LiLuCl4 (space group P2/c), (010) surface by DFT-r2SCAN → surface formation energy 0.15 J/m^2
orthorhombic ScZnRbTe3 (space group Cmcm) by r2SCAN+rVV10 → D_calc 5.02 g/cm^3, energy above the convex hull of competing phases -12 meV/atom, atomisation energy per atom 3.53 eV atom⁻¹
rhombohedral In16Sc15PrO48 (space group R3) by r2SCANh (remark: 4f moments left out) → magnetization M 0.00 μ_B/atom
rhombohedral ZrK2I6 (space group R-3), (0001) slab by HSE06, as a correction to r2SCAN+rVV10 → HSE06-calculated ionization energy (IE) 6.35 eV, hybrid-functional (HSE06) electron affinity at the most stable facet 3.73 eV